* KNaCr2Se4 (C2/m, monoclinic), magnetic ordering: ferromagnetic: DFT-PBEsol formation enthalpy -0.8 eV/atom
* HfCoB2 (I-4m2): DFT (LDA) (remark: doubtful: it includes the strain energy of another functional's geometry) formation enthalpy -0.6 eV/atom
* CaZrO3 (I4/mcm, tetragonal): MACE-MPA-0+D3(BJ) (machine-learned potential) formation enthalpy -3.4 eV/atom [experiment: CaZrO3 (Pnma): formation enthalpy -1765.2 kJ/mol (298 K)]
* willemite-II Si3N4 (I-43d, cubic): AM05 (remark: doubtful: it includes the strain energy of another functional's geometry) formation enthalpy -1.1 eV/atom [experiment: Si3N4 (β, P63): formation enthalpy -827.8 kJ/mol]